DFT results

PtTe2 (space group P-3m1), -1% biaxial strain in the (10-10) plane by MACE-MPA-0 (machine-learned potential) -> elastic strain energy 1.457 meV/atom, average of the two in-plane principal stresses (tension taken as positive) -0.912 GPa
SnTiF<sub>8</sub>, isolated sheet, biaxial strain ε<sub>∥</sub> = -1% by PET-MAD-S 1.6 (machine-learned potential) -> elastic strain energy 2.393 meV/atom, average in-plane stress (tensile positive) -1.235 N/m
Al<sub>3</sub>BSb<sub>4</sub> (space group #215), -2% uniaxial deformation along [001] by SevenNet-0 (machine-learned potential) -> elastic strain energy 0.878 meV/atom, longitudinal stress in uniaxial tension (+) or compression (−) -0.498 GPa
TiRuSr<sub>2</sub>O<sub>6</sub> (space group #123), (001)-plane biaxial strain: +1.6% by MACE-MPA-0 (machine-learned potential) -> elastic strain energy 5.153 meV/atom, average of the two in-plane principal stresses (tension taken as positive) 4.015 GPa
InAl3AsBi3 (space group Cm), +1.2% biaxial strain in the (001) plane by MACE-MPA-0 (machine-learned potential) -> elastic strain energy 1.534 meV/atom, average of the two in-plane principal stresses (tension taken as positive) 0.641 GPa
NbTiN<sub>2</sub> (space group #123), -1.6% uniaxial deformation along [001] by SCAN -> elastic strain energy 4.663 meV/atom, longitudinal stress in uniaxial tension (+) or compression (−) -10.40 GPa
SnSiO<sub>4</sub> (space group #65), -1.5% equibiaxial strain in (001), other strain components zero by PBEsol -> elastic strain energy 8.155 meV/atom, average of the two in-plane principal stresses (tension taken as positive) -8.681 GPa
B2 MoW, (001)-plane biaxial strain: +1.5% by EAM (force field) -> elastic strain energy 11.78 meV/atom, average of the two in-plane principal stresses (tension taken as positive) 7.819 GPa
Ni<sub>3</sub>CoSi<sub>4</sub> (space group #6), +1% uniaxial deformation along [010] by PBE (remark: doubtful) -> elastic strain energy 0.095 meV/atom
NiCoSi<sub>4</sub> (space group #166), (10-10)-plane biaxial strain: -2% by GFN1-xTB (tight binding) -> elastic strain energy 4.239 meV/atom, average of the two in-plane principal stresses (tension taken as positive) -2.743 GPa
ZnCdMg<sub>2</sub>O<sub>4</sub> (space group #6), (001)-plane biaxial strain: +1.6% by r2SCAN -> elastic strain energy 3.197 meV/atom, average of the two in-plane principal stresses (tension taken as positive) 2.502 GPa
InGa3As4 (space group P-43m), +2.4% biaxial strain in the (001) plane by GFN1-xTB (tight binding) -> elastic strain energy 6.171 meV/atom, average of the two in-plane principal stresses (tension taken as positive) 1.659 GPa
Sn<sub>2</sub>SSe (space group #166), (10-10)-plane biaxial strain: -3% by PET-OMAD-S (machine-learned potential) -> elastic strain energy 8.698 meV/atom, average of the two in-plane principal stresses (tension taken as positive) -1.855 GPa
MnFeCo2Ni4 (space group Pmm2), +2.25% biaxial strain in the (001) plane by PBEsol (remark: doubtful) -> elastic strain energy 7.547 meV/atom
Ti<sub>2</sub>PbBaO<sub>6</sub> (space group #123), -2.25% equibiaxial strain in (001), other strain components zero by PBE (remark: doubtful: it includes the strain energy of another functional's geometry) -> elastic strain energy 44.82 meV/atom
ferroelectric LiTaO3 (space group R3c), +2.4% biaxial strain in the (11-20) plane by PET-OMAD-S+D3(BJ) (machine-learned potential) -> elastic strain energy 10.56 meV/atom, average of the two in-plane principal stresses (tension taken as positive) 6.590 GPa